First-principles data

Crystal & Case & Theory & Remark & Defect-induced initial-state O 1s core-level shift for one atom 3.9 Å from the defect center [eV] & Defect-induced initial-state Si 2p core-level shift for one atom 4.0 Å from the defect center [eV] & Defect-induced initial-state Si 2p core-level shift for one atom 4.1 Å from the defect center [eV] & Defect-induced initial-state O 1s core-level shift for one atom 4.2 Å from the defect center [eV] & Defect-induced initial-state O 1s core-level shift for one atom 4.4 Å from the defect center [eV] & Initial-state Si 2p core-level shift (CLS) in binding energy due to the defect for a single atom at 4.6 Å from its centre (lower in value of 2 inequivalent sites there) [eV] \\
\hline
model 2 of the SiO$_{2}$/Si(001) interface & O vacancy with added 2 F (charge 0; 0.4 Å into the amorphous SiO2 from the interface; nearest its centre are F at 1.0 Å, F at 1.4 Å and Si at 2.1 Å) in a stack & PBEsol on HSE06 geometries & atoms' shifts narrowly missed their lab check; one small model of the interface & 0.00 & -0.21 & 0.12 & 0.01 & -0.08 & -0.05 \\